## bare TiN(100), reaction Mo(PhEt)2 → Mo(PhEt)* + PhEt* (Mo(PhEt)2 = bis(ethylbenzene)molybdenum) at a full inhibitor layer of ethanol (bound by EtOH → C2H5O* + ½ H2; 6.7 per nm²), less one molecule per cell,, 1.78 nm² cell, gas at 10 Pa
transition-state theory on rev-vdW-DF2//r²SCAN+rVV10 results
remark: not checked against measurements; a by-product's leaving isn't counted; from a constrained structure, not a true saddle; with estimated vibrations
log10(r_net / s⁻¹) per site at 150 °C, competing reactions neglected: -35.8
log10(r_net / s⁻¹) per site at 250 °C, competing reactions neglected: -29.3
log10(r_net / s⁻¹) per site at 350 °C, competing reactions neglected: -24.9

## gas-phase reaction Ru(tmm)(CO)2 + Si(OH)3(Si(OH)3) → Ru(Si(OH)3)2(tmm)(CO)2, second reactant: a molecular model of an oxygen vacancy, which is an Si-Si bond; surface modeled: silica; tmm: trimethylenemethane
transition-state theory with Eckart tunneling on ωB97M-V//ωB97X-D3(BJ) results
remark: not checked against measurements; overstated, as the saddle lies below the reactants
log10 k_HPL at 100 °C (k in cm³/molecule/s): -13.2
log10 k_HPL at 200 °C (k in cm³/molecule/s): -14.0
log10 k_HPL at 300 °C (k in cm³/molecule/s): -14.5
log10 k_HPL at 400 °C (k in cm³/molecule/s): -14.8

## [Ge(OH)4](aq) + C6H6O2(aq) = [Ge(C6H4O2)(OH)2(H2O)](aq) + H2O, ligand, in any protonation state: catecholate
ωB97M-V/C-PCM//B3LYP-D4 with no outer waters results
remark: not checked against measurements, and ωB97M-V/SMD's mean absolute error on binding constants is 8.1 log units
logarithm of the equilibrium constant (log_10 K) at 25 °C: -1.8

## bilayer of H-WSTe (S-W-Te from the bottom) on MoSe2 sliding from AbA BaB to AbA CbC stacking, stacking listed bottom to top, anions in uppercase, layers strained to a common in-plane lattice constant
r²SCAN+rVV10 results
remark: not checked against measurements
lattice constant: 3.326 Å
biaxial strain in the MoSe2 layer: 0.72 %
biaxial strain of the H-WSTe (S-W-Te from the bottom) layer: -0.72 %
magnitude of the electrostatic potential step across a lone H-WSTe layer on this lattice: 1.475 V
change in the electrostatic potential offset (upper vacuum plateau minus lower): -28.9 mV
switchable 2D polarization (half the absolute change in out-of-plane dipole moment per unit area): 0.128 pC/m

## gas-phase ligand substitution of Co(CH2CHCH2)(CO)3 with SiH3N(CH3)2, giving Co(N(CH3)2)(CO)3 and releasing SiH3CH2CHCH2
ωB97M-V//ωB97X-D3(BJ) results
remark: not checked against measurements
298 K activation enthalpy for the triplet channel measured from the separated-reactant asymptote: 161.1 kJ/mol

## 4H-SiC (P63mc), Co on Si's site, 4H polytype, charge -2, spin 3/2, on the hexagonal site of Si, about C3v symmetry, nucleus: C with 4 Si at 1.87 to 1.90 Å, 4.77 Å from the atom with the most spin, mean of 9 alike
DD-PBE0 on HSE06 geometries results
A_iso(¹³C): 2.75 MHz
¹³C anisotropic hyperfine parameter b (A∥ = a + 2b): 0.47 MHz
Voronoi atomic spin population ρ: 0.010 electrons

## Al/F co-doped o-Hf0.5Zr0.5O2 (nonpolar Pbcn, Al on 3.12% of cation sites, F on 1.56% of anion sites), stress-free, Zr16Hf15AlO63F SQS supercell, one configuration
GGA-PBEsol results
remark: not checked against measurements
shortest edge length of the pseudo-cubic unit cell: 4.936 Å
median of the three pseudocubic lattice parameters: 5.184 Å
largest of the three pseudocubic cell lengths: 5.678 Å

## an isolated pair of neutral Ga and Ru atoms, lowest electronic state found, classical scattering by the repulsive part of the potential, by centre-of-mass energy
scalar-relativistic Hartree-Fock results
remark: not checked against measurements
σ_MT(E = 100 eV): 4.32 Å²
σ_MT(E = 300 eV): 2.68 Å²
σ_MT(E = 1000 eV): 1.45 Å²
σ_MT(E = 3000 eV): 0.791 Å²

## splitting of chemisorbed SiClF2 into adsorbed SiClF and a fluorine adatom on Si-terminated WSi2(112) with the tetragonal structure
harmonic transition-state theory on r²SCAN+rVV10//rev-vdW-DF2 results
remark: the same calculation in rev-vdW-DF2 missed its lab check on barriers; the surface itself rearranges
log10 k_fwd (s⁻¹) at 200 °C: 8.9
log10 k_fwd (s⁻¹) at 300 °C: 9.5
log10 k_fwd (s⁻¹) at 400 °C: 9.9
log10 of the backward rate constant in site⁻¹ s⁻¹ at 300 °C and unit coverages: 7.5

## amorphous gallium zinc oxide with an atomic Ga:Zn ratio of 1:2, Zn atom (bonded to 4 O; 3.55 Å from the defect) at an O vacancy (charge 0; the missing O was bonded to 2 Ga and 1 Zn; nearest metals Ga at 1.5 Å, Ga at 1.6 Å, Zn at 2.0 Å, Zn at 2.7 Å and Zn at 3.6 Å)
r²SCAN results
remark: not checked against measurements; a learned potential made the glass; with the core hole its sign may differ
initial-state Zn 1s core-level shift (CLS) from the mean Zn binding energy in the defect-free film: 0.27 eV
initial-state ΔBE(Zn 1s) vs. the same atom without the defect: 0.00 eV

## unsupported 8-cation-layer HfO2 (101) slab cleaved from the tetragonal P42/nmc phase, Miller indices refer to a 3.6 × 3.6 × 5.2 Å cell, 4 O per 45 Å² cell on each surface replaced by 2 F each
r²SCAN+rVV10 results
remark: not checked against measurements; it may have no barrier to the lower form; only metastable
interlayer spacing between cation layers 7 and 8 (numbered from the surface with the higher vacuum level): 3.188 Å

## ruthenium (0001) surface with an ordered (2×2) oxygen adlayer in hcp hollows at 1/4 monolayer coverage, reaction SiMe3(NMe2) → C5H14NSi* + H* (by C-H scission, on the surface's metal atoms; SiMe3(NMe2) = (dimethylamino)trimethylsilane), A = 1.01 nm² per cell
rev-vdW-DF2//r²SCAN+rVV10 results
remark: not checked against measurements
ΔE, separated reactants → adsorbed products: -0.67 eV

## a free-standing (01-11) film of 6 cation layers cut from hexagonal (P-3m1) La2O3, indexed on a 3.9 × 3.9 × 6.1 Å cell, 2×1 cell, with 1 NH3 taken up on each face per 55 Å² cell
r²SCAN+rVV10 results
remark: not checked against measurements
mean metal–ligand bond length of surface NH2 species attached to 2 metal centres: 2.58 Å
average Bader charge of surface NH2 bonded to 2 cations: -0.73 e
average bond length of 3-fold coordinated surface O: 2.33 Å
average Bader charge of 3-fold coordinated surface O: -1.36 e
average bond length of 4-fold coordinated surface O: 2.45 Å
average Bader charge of 4-fold coordinated surface O: -1.38 e

## amorphous mixed oxide of indium, gallium and zinc in the atomic proportions 1:3:2, O atom (bonded to 1 Ga and 3 Zn; to 1 Ga and 2 Zn without the defect; 2.36 Å from the defect) at interstitial H (charge +1; as a hydroxyl; nearest metals Zn at 2.4 Å, In at 2.4 Å, Zn at 2.5 Å, Zn at 2.7 Å and Zn at 2.7 Å)
HSE06 on r²SCAN geometries results
remark: such values missed their lab check; a learned potential made the glass
nuclear quadrupole coupling constant C_Q of ¹⁷O: -3.56 MHz

## amorphous TiO2 with 4.1 OH per nm², reaction SiMe2(NMe2)2 → SiMe2(NMe2)* + NMe2* (SiMe2(NMe2)2 = bis(dimethylamino)dimethylsilane), 1.46 nm² cell, gas at 10 Pa
transition-state theory on rev-vdW-DF2//r²SCAN+rVV10 results
remark: this method missed its lab check on sticking probabilities; a lower path may exist; one patch of a glass that a learned potential made; the product can fall back, so it assumes a further step that takes 1 s; with estimated vibrations
log10(r_net / s⁻¹) per site at 150 °C, competing reactions neglected: -6.2
log10(r_net / s⁻¹) per site at 250 °C, competing reactions neglected: -7.9
log10(r_net / s⁻¹) per site at 350 °C, competing reactions neglected: -9.5
log10(r_net / s⁻¹) per site at 450 °C, competing reactions neglected: -10.7

## hydroxylated (-111) surface of monoclinic ZrO2 with 4.5 bridging OH groups per nm², band of the bend of OH bonded to two Zr (the 3rd highest in wavenumber of 4 such; one mode per cell) at the reacting site after the step O-H* + MoO2Cl2 → O-MoO2Cl* + HCl, in-plane cell area of 1.3 nm²
GGA-PBEsol results
remark: not checked against measurements; the product may have lower forms
infrared intensity per cell for polarization perpendicular to the surface: 6.1 km/mol

## loss of H⁻ from AsH2Br on gas-phase electron attachment to leave neutral AsHBr
PBE0-D3(BJ)//ωB97X-D3(BJ) results
remark: not checked against measurements
thermochemical threshold at 0 K: 2.25 eV

## otherwise H-covered Si(001)-2×1, reaction GeCl4(g) → GeCl3* + Cl* (dissociative adsorption; GeCl3 goes to the Ge atom and Cl to the Si atom) at the two atoms of one dimer (bare Si and bare Ge), 2.36 nm² cell
r²SCAN+rVV10 results
R(Ge-Ge) in the transition-state geometry, new bond: 3.57 Å
transition-state interatomic distance of the Cl–Si bond made in the reaction: 2.43 Å
TS bond length of the Ge–Cl bond that is cleaved: 2.25 Å
lower bound on the imaginary vibrational wavenumber of the transition state: 91 cm-1

## cubic Rh (#225), suspended (100)-oriented film, 1.14 nm in thickness,, 6 monolayers, 300 K, transport along [001]
PBEsol + non-self-consistent spin-orbit coupling on rescaled r²SCAN geometries results
remark: not checked against measurements
Sharvin conductance per unit width with E_F shifted by -0.2 eV: 27.0 G₀/nm
Sharvin conductance per unit width with E_F shifted by -0.1 eV: 27.0 G₀/nm
Sharvin conductance per unit width with E_F shifted by +0.1 eV: 25.4 G₀/nm
Sharvin conductance per unit width with E_F shifted by +0.2 eV: 26.1 G₀/nm

## amorphous InGaZnO4 of low density (4.75 g/cm³), Ga atom (bonded to 4 O at 1.85 to 1.88 Å) (the lower in coupling of 2 such), defect-free, quenched sample 6
LAK on r²SCAN geometries results
remark: such values missed their lab check; a learned potential made the glass
C_Q (e²qQ/h) of ⁷¹Ga: 10.0 MHz

## (Zn, Ti) co-doped layered hexagonal GaN with 4.17% Zn and 4.17% Ti on the cation sites, layers held flat, stress-free, Ga44Zn2Ti2N48 SQS supercell, one configuration
r²SCAN+rVV10 results
average Bader charge of Ga: 1.71 e
average Bader charge of Zn: 1.14 e
average Bader charge of Ti: 2.07 e
average Bader charge of N: -1.70 e

## amorphous SiO2 with 4.1 OH/nm², MoO2Cl2 adsorbed on a full inhibitor layer of benzotriazole (bound by benzotriazole + OH* → C6H4N3* + H2O; 2.1 per nm²), less one molecule per cell,, in-plane cell area 1.45 nm², pressure of the gas 10 Pa
transition-state theory on optB88-vdW//r²SCAN+rVV10 results
remark: not checked against measurements; a better pose may have been missed; one patch of a glass that a learned potential made; the reference layer relaxed to a lower form; the slab has a lower form; with estimated vibrations
log₁₀ of the equilibrium fractional surface coverage of the undissociated molecule at 400 °C, reactions excluded: -7.4

## fluorinated wurtzite ZnO(10-10), with 11.9 F per nm², ligand transfer F* + Si(CH3)3(NMe2) → NMe2* + SiF(CH3)3, which hands NMe2 to a top Zn atom (originally bonded to 4 F and 1 O), 1.34 nm² cell
ωB97M-V//r²SCAN+rVV10 results
remark: not checked against measurements; the surface is metastable, as it has a lower form
reaction energy ΔE = E(separated products) − E(separated reactants), lowest-energy surface structure found: -1.16 eV

## ferroelectric LiNbO3 (R3c), La on Nb's site, with the pure elements as reservoirs
r²SCAN with HSE06 band edges results
remark: not converged with the cell's size; not checked against measurements
formation energy for E_F in the middle of the band gap: 2.25 eV
most stable charge state with the Fermi level at midgap: -2 e